DFT results

Within RPBE, boron at the Σ9 (221)[1-10] symmetric tilt grain boundary in bcc molybdenum (Γ = 1/0.89 atoms/nm²) (remark: only its sign in r2SCAN was checked against measurements) is found to have a Rice-Wang change in the work of separation per solute atom (negative if embrittling) (solute left where the cleavage finds it) of 0.70 eV.
Within RPBE, interstitial B at the Σ3 (112)[1-10] symmetric tilt grain boundary in L12 Al3Sc (Γ = 1/1.64 atoms/nm²) (remark: not checked against measurements; the cut leaves faces that lie above the crystal's plain ones) is found to have a Rice-Wang change in the work of separation per solute atom (negative if embrittling) (solute left where the cleavage finds it) of 0.26 eV.
Within r2SCAN meta-GGA, tetragonal MoSi2(110)/TiN(111) CSL heterointerface (N-terminated TiN) with interstitial H (one solute per 0.71 nm² of interface, lattice-matched at 4:9 surface cells with a 0.1° twist, mismatch strain of 0.9% and 0.6% taken up by TiN) (remark: this method missed its lab check; an idealized interface, with no sites tried inside the TiN; the fracture surfaces are metastable) is found to have a Rice-Wang change in the work of separation per solute atom (negative if embrittling) (solute on the TiN fracture surface) of -1.19 eV and a change in the work of separation per area (solute on the TiN fracture surface) of -0.27 J/m².
ruthenium at the Σ3 (112)[1-10] symmetric tilt grain boundary in fcc copper (Γ = 1/0.63 atoms/nm²) was studied in DFT (PBEsol) (remark: only its sign in r2SCAN was checked against measurements), where its Rice-Wang change in the work of separation per solute atom (negative if embrittling) (solute at its most stable site on either fracture surface) equals 0.11 eV.
nitrogen at the Σ3 (112)[1-10] symmetric tilt grain boundary in fcc iridium (Γ = 1/0.72 atoms/nm²) was studied in DFT (PBEsol) (remark: only its sign in r2SCAN was checked against measurements), where its Rice-Wang change in the work of separation per solute atom (negative if embrittling) (solute at its most stable site on either fracture surface) equals -2.75 eV.
substitutional W on the Ni site at the Σ3 (112)[1-10] symmetric tilt grain boundary of CsCl-type NiAl (Γ = 1/0.80 atoms/nm²) was studied in DFT (PBEsol) (remark: not checked against measurements), where its Rice-Wang change in the work of separation per solute atom (negative if embrittling) (solute at its most stable site on either fracture surface) equals 0.10 eV.
the P atom at the coherent Rh/Ru interface with Rh(111) ∥ Ru(0001) (one solute per 0.75 nm² of interface, lattice-matched at 1:1 surface cells with a 0° twist, mismatch strain of -0.6% and -0.6% taken up by Ru) was studied in RPBE (remark: the same calculation in r2SCAN missed its lab check; an idealized interface, with no sites tried inside the Ru; the conductor would break within itself first), where its Rice-Wang change in the work of separation per solute atom (negative if embrittling) (solute on the Rh fracture surface) equals -1.76 eV.
Within r2SCAN meta-GGA, O impurity at the Sigma 3 (111) symmetric tilt boundary about [1-10] in bcc W (Γ = 1/0.70 atoms/nm²) (remark: only its sign was checked against measurements) is found to have a Rice-Wang change in the work of separation per solute atom (negative if embrittling) (solute at its most stable site on either fracture surface) of -1.09 eV and a change in the work of separation per area (solute at its most stable site on either fracture surface) of -0.25 J/m².
Within DFT (PBEsol), Si-site Ni at the symmetric tilt grain boundary with (112) boundary plane and [1-10] tilt axis in C11b MoSi2 (Γ = 1/0.82 atoms/nm²) (remark: not checked against measurements) is found to have a Rice-Wang change in the work of separation per solute atom (negative if embrittling) (solute at its most stable site on either fracture surface) of 0.50 eV.
Within RPBE, Mg at the Mo(110)/Ru(0001) coincidence interface (one solute per 1.05 nm² of interface, lattice-matched at 15:16 surface cells with a 24.7° twist, mismatch strain of 3% and 0.9% taken up by Ru) (remark: the same calculation in r2SCAN missed its lab check; an idealized interface, with no sites tried inside the Ru) is found to have a Rice-Wang change in the work of separation per solute atom (negative if embrittling) (solute on the Mo fracture surface) of -0.85 eV.
carbon at the Mo(110)//bcc Ta(110) coincidence interphase boundary (one solute per 0.63 nm² of interface, lattice-matched at 9:8 surface cells with a 19.5° twist, mismatch strain of 1.1% and 1.1% taken up by Ta) was studied in RPBE (remark: the same calculation in r2SCAN missed its lab check; an idealized interface, with no sites tried inside the Ta; an atom of the conductor has entered the other material), where its Rice-Wang change in the work of separation per solute atom (negative if embrittling) (solute on the Mo fracture surface) equals -0.47 eV.
interstitial fluorine at the coincidence boundary between RuAl(110) and the N-terminated TiN(111) surface (one solute per 1.64 nm² of interface, lattice-matched at 13:21 surface cells with a 11.3° twist, mismatch strain of 1.7% and -1.2% taken up by TiN) was studied in RPBE (remark: the same calculation in r2SCAN missed its lab check; an idealized interface, with no sites tried inside the TiN; a lower, rearranged form isn't counted), where its Rice-Wang change in the work of separation per solute atom (negative if embrittling) (solute on the RuAl fracture surface) equals -2.86 eV.
Mn at the (11-21)[1-100] symmetric tilt grain boundary in hcp Ru (one solute atom per 0.84 nm²) was studied in DFT (PBEsol) (remark: only its sign in r2SCAN was checked against measurements), where its Rice-Wang change in the work of separation per solute atom (negative if embrittling) (solute at its most stable site on either fracture surface) equals -0.40 eV.
Zn at the Cu(111)/β-Si3N4(0001) coincidence interface (one solute per 0.50 nm² of interface, lattice-matched at 9:1 surface cells with a 0° twist, mismatch strain of -0.3% and -0.3% taken up by Si3N4) was studied in RPBE (remark: the same calculation in r2SCAN missed its lab check; an idealized interface, with no sites tried inside the Si3N4; the conductor would break within itself first; the fracture surfaces are metastable), where its Rice-Wang change in the work of separation per solute atom (negative if embrittling) (solute on the Cu fracture surface) equals -0.14 eV.
interstitial C at the metastable form of the Σ5 (310)[001] symmetric tilt grain boundary in θ-CuAl2 (one solute atom per 0.91 nm²) was studied in RPBE (remark: not checked against measurements; a lower structure may exist), where its Rice-Wang change in the work of separation per solute atom (negative if embrittling) (solute left where the cleavage finds it) equals 0.05 eV.
Within RPBE, S segregant at the Ti-terminated Ru(0001)/TiN(111) coincidence interface (one solute per 1.01 nm² of interface, lattice-matched at 16:13 surface cells with a 13.9° twist, mismatch strain of 0.3% and 0.3% taken up by TiN) (remark: the same calculation in r2SCAN missed its lab check; an idealized interface, with no sites tried inside the TiN; the conductor would break within itself first) is found to have a Rice-Wang change in the work of separation per solute atom (negative if embrittling) (solute on the TiN fracture surface) of -3.75 eV.